Calculated properties

According to PBEsol+DMFT, monoclinic CoMnP4 [P2/m, #10] has a highest long-lived on-site d-electron moment in the paramagnetic (PM) phase of 0.578 μ_B, a largest instantaneous d-shell moment m_inst of 1.862 μ_B and a QP mass enhancement of 1.728.
According to MACE-MPA-0 (machine-learned potential), hexagonal AlC2MgW4 [P-6m2, #187] has a formation energy per atom of 0.10 eV atom⁻¹.
According to PET-OMat-S (machine-learned potential), tetragonal Ag3CaGa [I4mm, #107] has a formation energy per atom of -0.23 eV atom⁻¹.
At the r²SCAN level, orthorhombic Au2Rb2SSe3 [Amm2, #38] shows a low-frequency dielectric constant of 9.0.